DFT results

PBE0-D3(BJ)//ωB97X-D3(BJ) gives the vapor-phase elimination of atomic H from SnH₃(SH) to give SnH₂(SH) (remark: not checked against measurements) an energy required to break the bond at T = 0 K of 2.97 eV.
transition-state theory on rev-vdW-DF2//r²SCAN+rVV10 predicts that the reaction Mo(CO)6 → Mo(CO)5* + CO* at a full inhibitor layer of 1-hexyne (bound by BuCCH → C6H9* + ½ H2; 5.9 per nm²) on Mo (110), bare (lateral cell area 1.54 nm², under 10 Pa of gas) (remark: not checked against measurements; from a constrained structure, not a true saddle; the final products' energy is unknown; with estimated vibrations) has a base-10 logarithm of the per-site net rate in s⁻¹ at 150 °C, assuming no competing reactions of -69.8, a base-10 logarithm of the per-site net rate in s⁻¹ at 250 °C, assuming no competing reactions of -57.2 and a base-10 logarithm of the per-site net rate in s⁻¹ at 350 °C, assuming no competing reactions of -48.6.
ωB97M-V//ωB97X-D3(BJ) gives the gas-phase dissociation FeCpCl → FeCl + Cp (remark: not checked against measurements; a ground state's spin is unsure) an energy required to break the bond at T = 0 K of 3.91 eV.
transition-state theory on rev-vdW-DF2//r²SCAN+rVV10 gives the reaction Cl* + H* → HCl(g) (recombinative desorption) with one atom from each of two neighbouring top atoms that aren't dimerised (GeH-Cl and GeH-H) on otherwise H-covered Si(001)-2×1, with its top three layers of Ge (cell cross-section 2.36 nm² parallel to the surface) (remark: r2SCAN+rVV10 missed its lab check on barriers; a lower path may exist) a log10(k/s⁻¹) at 400 °C of 1.5, a log10(k/s⁻¹) at 600 °C of 4.2, a log10(k/s⁻¹) at 800 °C of 5.9 and a log10(k/s⁻¹) at 1000 °C of 7.1.
r²SCAN+rVV10 predicts that the band of the torsion of OH bonded to Si (mixed with the bend of OH bonded to two Hf; one mode per cell) at the reacting site after the step Hf-O-H* + HfCl4 → Hf-O-HfCl3* + HCl (earlier: HfCl4 binds at O-H and loses Cl as HCl, then H2O replaces the grafted group's Cl with OH, releasing HCl (three times)) on (101) surface of α-cristobalite SiO₂ with 4.9 Q³ silanols/nm² (cell covering 1.6 square nanometres) (remark: such values missed their lab check in r2SCAN+rVV10; the product may have lower forms; less sure, as it couples to atoms that were held) has a wave number (harmonic) of 501 cm^-1.
DFT-r2SCAN predicts that Ta replacing C (Ta_C) in 4H-SiC (P6₃mc) (4H structure, tantalum off-center at the quasicubic carbon site, in the +1 charge state) has a Ta–Si distance for the 3 nearest Si atoms among the neighbors of Ta and of its initial site of 2.29 angstrom, a Ta–Si stretching force constant for the 3 nearest Si atoms among the neighbors of Ta and of its initial site of 20.0 eV/Å², a minimum tantalum–carbon separation within the combined coordination environment of Ta and its starting site of 2.38 angstrom, a Ta–C bond-stretching force constant (closest C atom among the neighbours of Ta and of its original site) of 5.7 eV/Å², a Ta–C distance for the 2nd to 3rd nearest C atoms among the neighbors of Ta and of its initial site of 2.39 angstrom and a Ta–C stretching force constant for the 2nd to 3rd nearest C atoms among the neighbors of Ta and of its initial site of 5.0 eV/Å².
LAK on r²SCAN geometries predicts that an O atom (bonded to 1 In and 2 Ga at 1.89 to 2.19 Å) in a-InGaZnO₄ (low density, 5.24 g/cc) (melt-quench model no. 4, without defects) (remark: such values missed their lab check; a learned potential made the glass) has a nuclear quadrupole coupling constant C_Q of ¹⁷O of 4.88 MHz.
ωB97M-V//ωB97X-D3(BJ) predicts that gas-phase elimination of an atomic chlorine anion from ZrH₂Cl₂⁻ to leave ZrH₂Cl (remark: not checked against measurements; a structure keeps a stray imaginary mode) has a fragmentation energy at 0 K of 3.05 eV.